Simulation summary

Crystal & Functional & Nearest O neighbor distance at the minimum-energy binding site [Å] & Height above the topmost atom of the clean surface at the most stable adsorption site [Å] & Bader charge at the most stable site [e] & Adatom local spin magnetic moment, magnitude, by Hirshfeld analysis at the energetically most favourable site [Bohr magnetons] \\
\hline
Pt_1 on clean RuO2(110) & rev-vdW-DF2 & 1.94 & 1.08 & 0.17 & 0.02 \\